La4TiO4Se4 (space group C2/m) / r²SCAN / mean electron mass: 0.85 m_e
chalcopyrite CuBS2 / r²SCAN / quadrupole coupling size (B): 0.014 MHz / highest NQR line (B): 0.007 MHz / field gradient Vzz (S): -11.3 ×10²¹ V/m² / field gradient's asymmetry (S): 0.92 / quadrupole coupling size (S): 19.0 MHz / highest NQR line (S): 10.8 MHz
V4CP2 (space group P-62m) / r²SCAN (remark: metallic, and in good metals electrons carry most of the heat) / bulk over shear modulus: 1.69 / longitudinal sound speed: 8.39 km/s / transverse sound speed: 4.83 km/s / mean sound speed: 5.36 km/s / Debye temperature: 703 K / minimum lattice thermal conductivity: 1.9 W/(m K)
Fe2N (space group P-1) / r²SCAN / resistivity times mean free path along worst axis: 24.2 ×10⁻¹⁶ Ω m² / spin polarisation of current: -45 %